* CH$_{3}$CH$_{2}$OH on Ru(0001) with 2.9 TMM nm⁻² preadsorbed, 1.02 nm² cell, tmm: trimethylenemethane: rev-vdW-DF2 largest C-H bond length inside the adsorbate 1.11 angstrom, C–C bond length in the adsorbate 1.52 angstrom, adsorbate C–O bond length 1.44 angstrom, adsorbate O–H bond length 0.97 angstrom
* H-covered 3C-SiC(001)-2×1, reaction NH2(g) + H* → NH3(g) (abstraction by a radical) at a surface Si atom, 1.52 nm² cell: r2SCAN+rVV10 (remark: not checked against measurements) reaction energy from separated reactants to separated products -1.08 eV, pre-desorption reaction energy, from separated reactants to adsorbed products -1.21 eV, E$_{des}$ (product) 0.12 eV
* wurtzite AlN (P63mc), Be on Al's site next to Si on Al's site, charge +1, Cs symmetry, atom: the defect's Si, with 4 N as neighbours: r²SCAN maximum eigenvalue of the atom's 3×3 on-site Hessian block (all other atoms frozen) 31.3 eV/Å², intermediate principal value of the onsite force-constant tensor Φ$_{ii}$ (all other atoms clamped) 31.0 eV/Å², lowest eigenvalue of the single-atom Hessian (all other atoms frozen) 30.3 eV/Å²
* clean GaAs(110) slab, N atom (bonded to 2 C and Si, and to Ga of the surface) of intact adsorbed SiMe2(NMe2)2, areal coverage of 0.74 per square nanometer: PBEsol ΔSCF on r2SCAN+rVV10 geometries (remark: its lab check passed, but had no case like this) E$_{B}$(N 1s) (adsorbate-free surface E$_{vac}$ = 0, calibrated to one experimental line) 404.42 eV
* ferroelectric o-phase (Pca21) Hf$_{0.5}$Zr$_{0.5}$O$_{2}$ (001) layer between two grounded Mo (110) contacts, 8 cation planes thick, ordered alloy, bcc Mo strained to fit the film, abrupt single-domain model, polarization counted from cubic fluorite, with Ru in place of the metal of the electrode's first plane at its top interface, polarized away from the top interface, planes counted from the interface that the polarization points away from: r2SCAN+rVV10 (remark: not checked against measurements) plane-resolved DOS at E = E$_{F}$ in cation plane no. 1 0.068 per eV per cation, plane-resolved DOS at E = E$_{F}$ in cation plane no. 2 0.0044 per eV per cation, plane-resolved DOS at E = E$_{F}$ in cation plane no. 3 0.00032 per eV per cation, plane-resolved DOS at E = E$_{F}$ in cation plane no. 4 2.2e-05 per eV per cation, plane-resolved DOS at E = E$_{F}$ in cation plane no. 5 4.4e-05 per eV per cation, plane-resolved DOS at E = E$_{F}$ in cation plane no. 6 0.00060 per eV per cation
* amorphous In$_{2}$O$_{3}$, In atom (bonded to 5 O; 3.53 Å from the defect) at an O vacancy holding two H (charge +2; as one H on metal and a hydroxyl; the missing O was bonded to 4 In; nearest metals In at 2.1 Å, In at 2.1 Å, In at 2.4 Å, In at 2.6 Å and In at 3.5 Å): LAK on r2SCAN geometries (remark: such values missed their lab check, which had only other elements; a learned potential made the glass) C_Q (e²qQ/h) of ¹¹⁵In 239 MHz
* Ir (Fm$\bar{3}$m), Ru randomly substituted for Ir, 25.0 defects per 100 lattice sites: GGA-PBEsol minimum Ru–Ru nearest-neighbor distance 2.63 angstrom, shortest Ru–Ir distance 2.64 angstrom, minimum Ir–Ir nearest-neighbor distance 2.66 angstrom
* rhombohedral perovskite LaAlO$_{3}$, $\mathrm{Mg_{Al}}$–$\mathrm{v_{O}}$ center, charge +1, atom: O with 1 Al at 1.83 Å, 1 Mg at 1.90 Å and 4 La at 2.51 to 2.86 Å, 1.9 Å from the defect: HSE06 ΔSCF on r2SCAN geometries (remark: such values missed their lab check) binding-energy shift of the O 1s photoemission peak from its position in the defect-free material -0.08 eV
* amorphous indium gallium zinc oxide with an atomic ratio of In:Ga:Zn = 2:3:1, O atom (neighbours Ga at 1.86 Å (which has 5 O), Ga at 1.87 Å (4 O), Ga at 1.93 Å (5 O)), defect-free, melt-quenched sample 4, broadened by 1 eV, energy scale aligned to the experimental peak of ZnO: r2SCAN with a full core hole (remark: not checked against measurements; a learned potential made the glass) σ$_{peak}$ (O K-edge absorption, 1st of 2 peaks) 1.42 Mb, O K-edge XAS peak cross-section (peak 2 of 2) 0.40 Mb
* In$_{0.5}$Ga$_{0.5}$As (110) surface, bare before adsorption, with 16.5 × 10¹⁴ Cl atoms/cm² adsorbed, cell area 1.46 nm²: r2SCAN+rVV10 (remark: a rebuilt layer, which a real surface needn't reach; from a provisional projection; the alloy is an ordered stand-in) average Ga-As back-bond ICOHP before surface modification (bonds that stay intact, surface Ga that receives 1 added Cl) -4.81 eV, mean ICOHP of the intact Ga–As back bonds after modification, for surface Ga bonded to 1 added Cl -5.16 eV
* BN (F$\bar{4}$3m), $\mathrm{C_{N}}$–$\mathrm{v_{B}}$ center, charge -1, spin 1/2, about Cs symmetry, nucleus: N with 3 B at 1.50 to 1.52 Å, with the most spin, mean of 2 alike: HSE ¹⁴N Fermi contact hyperfine constant 46.5 MHz, dipolar hyperfine coupling T of ¹⁴N (A∥ = A$_{iso}$ + 2T) 23.7 MHz, ¹⁴N nuclear quadrupole coupling constant 1.00 MHz, nuclear quadrupole coupling asymmetry η 0.24, Voronoi atomic spin population ρ 0.440 electrons, s-projected spin magnetization within the atom's PAW sphere 0.022 electrons
* (111) surface of germanium with one H atop every top-layer Ge atom, etch step Br2(g) → Br (on a further Ge and a further Ge) + Br (on a further H), with the surface's Ge-Ge and Ge-H parted, which frees HBr (the first reaction of Br2 near the Ge-Ge back bond of (*Ge)GeBr3; once the site has reacted with 2 HBr), cell area 1.25 nm²: transition-state theory on HSE06-D3(BJ)//r2SCAN+rVV10 (remark: r2SCAN+rVV10 missed its lab check on barriers; a lower path may exist; another bond may react more easily; the saddle may be that of another motion) lg(r/s⁻¹) per free surface site at 25 °C, starting from the gas at a pressure of 1 Torr -9.9, lg(r/s⁻¹) per free surface site at 250 °C, starting from the gas at a pressure of 1 Torr -5.0, lg(r/s⁻¹) per free surface site at 600 °C, starting from the gas at a pressure of 1 Torr -2.3, lg(k/s⁻¹) at 25 °C, reactant already adsorbed -7.1, lg(k/s⁻¹) at 250 °C, reactant already adsorbed 1.0, lg(k/s⁻¹) at 600 °C, reactant already adsorbed 5.3